compound	symmetry	system	theory	average nearest-neighbour interatomic distance [Å]	smallest first-neighbour distance of sulfur [Å]	longest S–X distance (X = first-shell neighbor) [Å]
Mo3 Re1 S8	No. 187	+2% uniaxial strain along [11-20], other dimensions held	PBE+D3(BJ)	2.395	2.387	2.412